Calculated properties

DFT (r2SCAN) run on NiAl (Pm-3m), free-standing 1.21 nm thick (110) film, 6 atomic layers, with 8.6 F atoms/nm² adsorbed in an ordered layer on the top face, 300 K, current along [001], by projection on atomic spheres finished: share of the ballistic conductance (layer 6 from the top, Al/Ni) = 19.6 %
DFT (r2SCAN) run on Cu (copper) (Fm-3m, No. 225), unsupported (110) film with a thickness of 4.05 nm, made, decomposed using atomic-sphere projections, conduction along [1-10] at 300 K, film of 32 atomic planes finished: share of the ballistic conductance (layer 13 from the top) = 3.2 %, share of the ballistic conductance (layer 14 from the top) = 3.2 %, share of the ballistic conductance (layer 15 from the top) = 3.2 %, share of the ballistic conductance (layer 16 from the top) = 3.2 %
DFT (r2SCAN) run on Mo (Im-3m), free-standing 1.78 nm thick (110) film, 8 atomic layers, with 7.1 F atoms/nm² adsorbed in an ordered layer on the top face, 300 K, current along [1-1-1], by projection on atomic spheres finished: share of the ballistic conductance (on the adsorbed F) = 0.6 %, share of the ballistic conductance (layer 1 from the top) = 14.4 %, share of the ballistic conductance (layer 2 from the top) = 9.6 %, share of the ballistic conductance (layer 3 from the top) = 10.6 %, share of the ballistic conductance (layer 4 from the top) = 10.7 %, share of the ballistic conductance (layer 5 from the top) = 11.3 %
DFT (r2SCAN) run on CoSi2 (cobalt disilicide) (Fm-3m, No. 225), unsupported (111) film with a thickness of 4.91 nm, made, 48 atomic planes, both surfaces ending in Si 0.77 Å above the adjacent Co plane as cut, current in the [10-1] direction at 300 K, from atomic-sphere projections finished: share of the ballistic conductance (layer 19 from the top, Si) = 0.6 %, share of the ballistic conductance (layer 20 from the top, Co) = 4.6 %, share of the ballistic conductance (layer 21 from the top, Si) = 0.6 %, share of the ballistic conductance (layer 22 from the top, Si) = 0.6 %, share of the ballistic conductance (layer 23 from the top, Co) = 4.7 %, share of the ballistic conductance (layer 24 from the top, Si) = 0.6 %
DFT (r2SCAN) run on RuAl (Pm-3m), free-standing 1.04 nm thick (100) film, 7 atomic layers, both faces Al-terminated, with 5.6 H atoms/nm² adsorbed in an ordered layer on the top face, 300 K, current along [010], by projection on atomic spheres finished: share of the ballistic conductance (on the adsorbed H) = 0.3 %, share of the ballistic conductance (layer 1 from the top, Al) = 1.2 %, share of the ballistic conductance (layer 2 from the top, Ru) = 35.3 %, share of the ballistic conductance (layer 3 from the top, Al) = 1.1 %, share of the ballistic conductance (layer 4 from the top, Ru) = 42.1 %, share of the ballistic conductance (layer 5 from the top, Al) = 0.9 %
DFT (r2SCAN) run on RhAl (Pm-3m), free-standing 0.63 nm thick (110) film, 3 atomic layers, with 8 O atoms/nm² adsorbed in an ordered layer on the top face, 300 K, current along [001], by projection on atomic spheres finished: share of the ballistic conductance (on the adsorbed O) = 6.6 %, share of the ballistic conductance (layer 1 from the top, Al/Rh) = 35.5 %, share of the ballistic conductance (layer 2 from the top, Al/Rh) = 30.4 %, share of the ballistic conductance (layer 3 from the top, Al/Rh) = 27.4 %